Crystal, Symmetry, System, Functional, Remark, Result
KNaH4N2, Pm, -, PBEsol+D3(BJ), doubtful: it includes the strain energy of another functional's geometry, energy of formation -0.44 eV/atom
PtTaSr, "P4/nmm, tetragonal", -, MS0, -, volume 25.4 Å³/atom
titanium, "P6/mmm, hexagonal", uniaxially strained by +2.4% along [1-100], PBEsol, -, "mean Fermi velocity 2.127 10⁵ m/s; energy relative to the unstrained cell 4.609 meV/atom; uniaxial stress, positive in tension 3.755 GPa"
Cd5MgS6, "P3m1, trigonal", -, DD-r2SCANH, -, calculated smallest direct gap 3.015 eV
Y2H2O2SeS, Pm, on the lattice of In2H2O2SeS, r2SCAN, -, lowest optical phonon at the zone centre (negative if imaginary) 39.82 cm⁻¹; mean electronic relative permittivity 4.367; long-wavelength refractive index (mean over directions) 2.090
Mg2AsN3, "Cmc2_1, orthorhombic", -, BLYP, -, hole mass (harmonic mean over directions) 1.305 m_e
ordered Zr0.5Ti0.5NbN2, "Pmm2, orthorhombic", -, r2SCAN, -, electron-phonon coupling constant λ 0.424; electrons' mean free path at 300 K 5.646 nm
SnAu, "P-6m2, hexagonal", lattice fixed to that of AuAl, PBEsol, doubtful, mean Fermi velocity 9.746 10⁵ m/s